Calculated properties

rev-vdW-DF2 gives cyclo[C(CHC)CHCHCHCH] adsorbed on Ru(0001) precovered with 2.0 CN per nm² (1.02 nm² cell) a smallest bond length between C of the adsorbate and Ru of the surface of 1.98 Å and a longest C–C bond in the adsorbed species of 1.48 Å.